Computed values

According to r2SCAN+U, O$_{12}$V$_{5}$ (space group P2$_{1}$/c) has a 46 component of the elastic stiffness tensor in Voigt notation of 0.6 GPa.

According to r2SCAN, MoNb$_{2}$Zr (space group Immm) has a 44 component of the elastic stiffness tensor in Voigt notation of 74.3 GPa, a 55 component of the elastic stiffness tensor in Voigt notation of 58.3 GPa and a 66 component of the elastic stiffness tensor in Voigt notation of 13.4 GPa.

At the r2SCAN level, Mg$_{4}$Pd$_{2}$Zn (space group P4/mmm) shows a 11 component of the elastic stiffness tensor in Voigt notation of 126 GPa, a 12 component of the elastic stiffness tensor in Voigt notation of 30.1 GPa, a 13 component of the elastic stiffness tensor in Voigt notation of 57.3 GPa, a 33 component of the elastic stiffness tensor in Voigt notation of 103 GPa, a 44 component of the elastic stiffness tensor in Voigt notation of 31.7 GPa and a 66 component of the elastic stiffness tensor in Voigt notation of 14.0 GPa.

At the r2SCAN level, IrO$_{6}$Sr$_{2}$Y (space group Fm$\bar{3}$m) shows a 11 component of the elastic stiffness tensor in Voigt notation of 321 GPa, a 12 component of the elastic stiffness tensor in Voigt notation of 72.0 GPa and a 44 component of the elastic stiffness tensor in Voigt notation of 36.2 GPa.

At the r2SCAN level, O$_{6}$SbTaTi (space group P$\bar{1}$) shows a 11 component of the elastic stiffness tensor in Voigt notation of 219 GPa, a 12 component of the elastic stiffness tensor in Voigt notation of 82.2 GPa, a 13 component of the elastic stiffness tensor in Voigt notation of 92.7 GPa, a 22 component of the elastic stiffness tensor in Voigt notation of 208 GPa, a 23 component of the elastic stiffness tensor in Voigt notation of 60.0 GPa and a 33 component of the elastic stiffness tensor in Voigt notation of 228 GPa.

According to r2SCAN, GeLa$_{4}$Ni$_{3}$ (space group Pmm2) has a 11 component of the elastic stiffness tensor in Voigt notation of 82.2 GPa, a 12 component of the elastic stiffness tensor in Voigt notation of 42.4 GPa, a 13 component of the elastic stiffness tensor in Voigt notation of 62.6 GPa, a 22 component of the elastic stiffness tensor in Voigt notation of 92.6 GPa, a 23 component of the elastic stiffness tensor in Voigt notation of 38.0 GPa and a 33 component of the elastic stiffness tensor in Voigt notation of 75.8 GPa.

At the r2SCAN level, Ta2NbW8 (space group C2/m) shows a 11 component of the elastic stiffness tensor in Voigt notation of 476 GPa, a 12 component of the elastic stiffness tensor in Voigt notation of 184 GPa, a 13 component of the elastic stiffness tensor in Voigt notation of 191 GPa, a 22 component of the elastic stiffness tensor in Voigt notation of 481 GPa, a 23 component of the elastic stiffness tensor in Voigt notation of 188 GPa and a 33 component of the elastic stiffness tensor in Voigt notation of 467 GPa.

At the r2SCAN level, magnesium arsenate (space group P2$_{1}$/c) shows a 11 component of the elastic stiffness tensor in Voigt notation of 189 GPa, a 12 component of the elastic stiffness tensor in Voigt notation of 51.8 GPa, a 13 component of the elastic stiffness tensor in Voigt notation of 61.7 GPa, a 22 component of the elastic stiffness tensor in Voigt notation of 121 GPa, a 23 component of the elastic stiffness tensor in Voigt notation of 27.2 GPa and a 33 component of the elastic stiffness tensor in Voigt notation of 105 GPa.

According to r2SCAN, BaCa$_{2}$O$_{8}$P$_{2}$ (space group R$\bar{3}$) has a 15 component of the elastic stiffness tensor in Voigt notation of -3.0 GPa.

According to r2SCAN, Al$_{8}$CoFe$_{2}$ (space group C2/m) has a 46 component of the elastic stiffness tensor in Voigt notation of -13.4 GPa.

At the r2SCAN level, potassium alanate (space group Pnma) shows a 11 component of the elastic stiffness tensor in Voigt notation of 20.1 GPa, a 12 component of the elastic stiffness tensor in Voigt notation of 12.5 GPa, a 13 component of the elastic stiffness tensor in Voigt notation of 5.6 GPa, a 22 component of the elastic stiffness tensor in Voigt notation of 21.3 GPa, a 23 component of the elastic stiffness tensor in Voigt notation of 3.7 GPa and a 33 component of the elastic stiffness tensor in Voigt notation of 28.6 GPa.

At the r2SCAN level, Ni$_{5}$Sc$_{6}$ (space group Immm) shows a 11 component of the elastic stiffness tensor in Voigt notation of 153 GPa, a 12 component of the elastic stiffness tensor in Voigt notation of 69.2 GPa, a 13 component of the elastic stiffness tensor in Voigt notation of 75.6 GPa, a 22 component of the elastic stiffness tensor in Voigt notation of 167 GPa, a 23 component of the elastic stiffness tensor in Voigt notation of 65.9 GPa and a 33 component of the elastic stiffness tensor in Voigt notation of 150 GPa.

According to r2SCAN, S$_{2}$TaV$_{5}$ (space group Immm) has a 44 component of the elastic stiffness tensor in Voigt notation of 87.3 GPa, a 55 component of the elastic stiffness tensor in Voigt notation of 67.6 GPa and a 66 component of the elastic stiffness tensor in Voigt notation of 104 GPa.

At the r2SCAN+U+rVV10 level, Fe(NH$_{3}$)$_{2}$C$_{2}$O$_{4}$ (space group C2/c) shows a 46 component of the elastic stiffness tensor in Voigt notation of -2.3 GPa.

At the r2SCAN+rVV10 level, Ag$_{2}$BaInTe$_{4}$ (space group I$\bar{4}$2m) shows a 11 component of the elastic stiffness tensor in Voigt notation of 77.0 GPa, a 12 component of the elastic stiffness tensor in Voigt notation of 47.5 GPa, a 13 component of the elastic stiffness tensor in Voigt notation of 21.2 GPa, a 33 component of the elastic stiffness tensor in Voigt notation of 41.1 GPa, a 44 component of the elastic stiffness tensor in Voigt notation of 12.0 GPa and a 66 component of the elastic stiffness tensor in Voigt notation of 18.5 GPa.

According to r2SCAN, CdK$_{2}$N$_{12}$ (space group C2/m) has a 46 component of the elastic stiffness tensor in Voigt notation of -5.7 GPa.

According to r2SCAN+rVV10, BiGaS$_{3}$ (space group Ama2) (remark: elastically unstable) has a 44 component of the elastic stiffness tensor in Voigt notation of -9.4 GPa, a 55 component of the elastic stiffness tensor in Voigt notation of 28.6 GPa and a 66 component of the elastic stiffness tensor in Voigt notation of -10.9 GPa.

At the r2SCAN level, Al$_{4}$Pd$_{3}$Sr$_{2}$Zn (space group P$\bar{4}$m2) shows a 11 component of the elastic stiffness tensor in Voigt notation of 114 GPa, a 12 component of the elastic stiffness tensor in Voigt notation of 51.9 GPa, a 13 component of the elastic stiffness tensor in Voigt notation of 71.1 GPa, a 33 component of the elastic stiffness tensor in Voigt notation of 99.8 GPa, a 44 component of the elastic stiffness tensor in Voigt notation of 24.5 GPa and a 66 component of the elastic stiffness tensor in Voigt notation of 14.4 GPa.

According to r2SCAN+rVV10, C$_{15}$H$_{15}$NO$_{2}$ (space group P$\bar{1}$) has a 44 component of the elastic stiffness tensor in Voigt notation of 11.7 GPa, a 55 component of the elastic stiffness tensor in Voigt notation of 8.4 GPa, a 66 component of the elastic stiffness tensor in Voigt notation of 4.7 GPa, a 14 component of the elastic stiffness tensor in Voigt notation of 2.5 GPa, a 15 component of the elastic stiffness tensor in Voigt notation of 0.0 GPa and a 16 component of the elastic stiffness tensor in Voigt notation of -0.5 GPa.

At the r2SCAN+rVV10 level, Se (space group C2/m) shows a 11 component of the elastic stiffness tensor in Voigt notation of 18.8 GPa, a 12 component of the elastic stiffness tensor in Voigt notation of 14.5 GPa, a 13 component of the elastic stiffness tensor in Voigt notation of 25.6 GPa, a 22 component of the elastic stiffness tensor in Voigt notation of 104 GPa, a 23 component of the elastic stiffness tensor in Voigt notation of 38.5 GPa and a 33 component of the elastic stiffness tensor in Voigt notation of 76.5 GPa.

According to r2SCAN+U, As$_{2}$Fe$_{3}$O$_{16}$ (space group P1) has a 45 component of the elastic stiffness tensor in Voigt notation of -1.1 GPa, a 46 component of the elastic stiffness tensor in Voigt notation of -6.7 GPa and a 56 component of the elastic stiffness tensor in Voigt notation of -3.1 GPa.

At the r2SCAN level, barium germanate (space group P$\bar{1}$) shows a 44 component of the elastic stiffness tensor in Voigt notation of 21.5 GPa, a 55 component of the elastic stiffness tensor in Voigt notation of 15.6 GPa, a 66 component of the elastic stiffness tensor in Voigt notation of 18.5 GPa, a 14 component of the elastic stiffness tensor in Voigt notation of -3.9 GPa, a 15 component of the elastic stiffness tensor in Voigt notation of 9.4 GPa and a 16 component of the elastic stiffness tensor in Voigt notation of -3.4 GPa.

According to r2SCAN, Li$_{11}$Nb$_{12}$O$_{36}$ (space group P1) has a 11 component of the elastic stiffness tensor in Voigt notation of 192 GPa, a 12 component of the elastic stiffness tensor in Voigt notation of 71.7 GPa, a 13 component of the elastic stiffness tensor in Voigt notation of 51.2 GPa, a 22 component of the elastic stiffness tensor in Voigt notation of 227 GPa, a 23 component of the elastic stiffness tensor in Voigt notation of 70.1 GPa and a 33 component of the elastic stiffness tensor in Voigt notation of 198 GPa.

At the r2SCAN level, Al$_{3}$Ti$_{8}$ (space group C2/m) shows a 11 component of the elastic stiffness tensor in Voigt notation of 185 GPa, a 12 component of the elastic stiffness tensor in Voigt notation of 91.0 GPa, a 13 component of the elastic stiffness tensor in Voigt notation of 51.3 GPa, a 22 component of the elastic stiffness tensor in Voigt notation of 159 GPa, a 23 component of the elastic stiffness tensor in Voigt notation of 93.4 GPa and a 33 component of the elastic stiffness tensor in Voigt notation of 185 GPa.

According to r2SCAN, AlC$_{2}$SZr$_{4}$ (space group P$\bar{6}$m2) has a 11 component of the elastic stiffness tensor in Voigt notation of 295 GPa, a 12 component of the elastic stiffness tensor in Voigt notation of 71.2 GPa, a 13 component of the elastic stiffness tensor in Voigt notation of 79.8 GPa, a 33 component of the elastic stiffness tensor in Voigt notation of 270 GPa and a 44 component of the elastic stiffness tensor in Voigt notation of 115 GPa.

At the r2SCAN+U level, CoCrGaO$_{4}$ (space group P4$_{1}$22) shows a 11 component of the elastic stiffness tensor in Voigt notation of 331 GPa, a 12 component of the elastic stiffness tensor in Voigt notation of 138 GPa, a 13 component of the elastic stiffness tensor in Voigt notation of 161 GPa, a 33 component of the elastic stiffness tensor in Voigt notation of 297 GPa, a 44 component of the elastic stiffness tensor in Voigt notation of 91.5 GPa and a 66 component of the elastic stiffness tensor in Voigt notation of 66.5 GPa.

According to r2SCAN+rVV10, SrAg2SnSe3S (space group P1) has a 11 component of the elastic stiffness tensor in Voigt notation of 62.3 GPa, a 12 component of the elastic stiffness tensor in Voigt notation of 39.1 GPa, a 13 component of the elastic stiffness tensor in Voigt notation of 27.2 GPa, a 22 component of the elastic stiffness tensor in Voigt notation of 80.4 GPa, a 23 component of the elastic stiffness tensor in Voigt notation of 30.8 GPa and a 33 component of the elastic stiffness tensor in Voigt notation of 50.5 GPa.

According to r2SCAN+U, epsilon-ferric oxide has a 44 component of the elastic stiffness tensor in Voigt notation of 67.2 GPa, a 55 component of the elastic stiffness tensor in Voigt notation of 50.6 GPa and a 66 component of the elastic stiffness tensor in Voigt notation of 81.4 GPa.

According to r2SCAN+rVV10, Ga$_{2}$MgS$_{2}$Se$_{2}$ (space group R$\bar{3}$m) has a 11 component of the elastic stiffness tensor in Voigt notation of 104 GPa, a 12 component of the elastic stiffness tensor in Voigt notation of 36.7 GPa, a 13 component of the elastic stiffness tensor in Voigt notation of 12.6 GPa, a 33 component of the elastic stiffness tensor in Voigt notation of 49.4 GPa, a 44 component of the elastic stiffness tensor in Voigt notation of 12.7 GPa and a 14 component of the elastic stiffness tensor in Voigt notation of -1.3 GPa.

According to r2SCAN+rVV10, C2H7GdO8S (space group P-1) has a 45 component of the elastic stiffness tensor in Voigt notation of -0.8 GPa, a 46 component of the elastic stiffness tensor in Voigt notation of 4.9 GPa and a 56 component of the elastic stiffness tensor in Voigt notation of 1.6 GPa.

At the r2SCAN level, BaNi$_{4}$P$_{2}$ (space group R$\bar{3}$m) shows a 11 component of the elastic stiffness tensor in Voigt notation of 203 GPa, a 12 component of the elastic stiffness tensor in Voigt notation of 117 GPa, a 13 component of the elastic stiffness tensor in Voigt notation of 66.9 GPa, a 33 component of the elastic stiffness tensor in Voigt notation of 192 GPa, a 44 component of the elastic stiffness tensor in Voigt notation of 48.1 GPa and a 14 component of the elastic stiffness tensor in Voigt notation of 42.2 GPa.

According to r2SCAN, ordered Ta$_{0.5}$Nb$_{0.5}$C (space group P4/mmm) has a 11 component of the elastic stiffness tensor in Voigt notation of 609 GPa, a 12 component of the elastic stiffness tensor in Voigt notation of 233 GPa, a 13 component of the elastic stiffness tensor in Voigt notation of 133 GPa, a 33 component of the elastic stiffness tensor in Voigt notation of 723 GPa, a 44 component of the elastic stiffness tensor in Voigt notation of 188 GPa and a 66 component of the elastic stiffness tensor in Voigt notation of 290 GPa.